DFT results

GeSe2 in I41/a / HSE06+D3 / mean atomic volume: 27 Å³ per atom
Zn2GaSbO6 in R3, temperature: 300, bands: hse06, carriers: electrons, doping: 19 / perturbation theory (r²SCAN) / clamped-ion permittivity ε_∞ used for AMSET transport calculations: 4.3
CdPtS3 in R-3 / r2SCAN / mean atomic volume: 20 Å³ per atom
Ge2Te3 in P-31m / Boltzmann equation in r²SCAN+rVV10 (remark: without scattering by electrons) / smallest eigenvalue of the κ_L tensor at 300 K (r2SCAN-BTE): 0.94 W/(m K)
YSc2Zr in R-3m / r2SCAN / E_f: 0.1 eV per atom
Sr2Zr7O16 in P-1 / r²SCAN, harmonic / r2SCAN-calculated lowest optical vibrational frequency at Γ (minus sign for imaginary modes): 70 cm^-1 / highest zone-centre mode frequency from r²SCAN, neglecting LO–TO splitting: 745 cm^-1 / softest cell-doubling zone-boundary phonon in r2SCAN (imaginary frequencies given as negative): -29 cm^-1 / largest-magnitude imaginary frequency in the r2SCAN phonon spectrum (shown as negative, 0 if none): -29 cm^-1 / highest frequency in the r²SCAN phonon dispersion: 757 cm^-1
SmNiB4 in Pbam, (041) surface, no spin / r2SCAN / E_vac − E_F: 3.7 eV
Mn2SnS4 in Cmmm / r2SCAN / E_f: -0.8 eV per atom
yttrium oxyselenide in P-3m1 / r²SCAN+rVV10 / magnetic moment: 0.0 μ_B/atom
PbGeTe2 in Pm / r²SCAN+rVV10 / mass density: 6.91 g/cm^3 / E_compound − E_competing phases: 55 meV per atom / atomisation energy per atom: 3.25 eV per atom
YNi2InO7 in Imma / r²SCAN+U / magnetic moment: 0.0 μ_B/atom
DyTaN2 in Pnma / r2SCAN (remark: 4f moments left out) / magnetic moment: 0.0 μ_B/atom
Li6Zn2In4Ga8Se12S5 in P3m1 / HSE06 / theoretical minimum direct band gap: 1.45 eV / theoretical band gap with SOC: 1.42 eV
ZnAl2GeSb4 in I-42m / r²SCAN+rVV10 / mean atomic volume: 29 Å³ per atom
Sc10O6Se9 in C2/m, temperature: 300 / r²SCAN+rVV10 / κ_L along the highest-κ direction at 300 K (r2SCAN, BTE): 4.77 W/(m K) / direction-averaged phonon thermal conductivity of the isotopically pure crystal at 300 K from the Boltzmann transport equation with r2SCAN: 4.35 W/(m K) / 4-phonon to total scattering rate ratio for heat-carrying modes (phonon BTE, r2SCAN, 300 K): 4.1 % / phonon MFP at 50% of cumulative κ_L at 300 K from the Boltzmann transport equation with r2SCAN: 49.3 nm / lattice thermal conductivity along the a axis at 300 K from the Boltzmann transport equation with r2SCAN: 4.43 W/(m K) / b-axis lattice thermal conductivity at 300 K from the Boltzmann transport equation with r2SCAN: 3.76 W/(m K)
Cs2NaP3O6S3 in P2_13 / r2SCAN / mean atomic volume: 21 Å³ per atom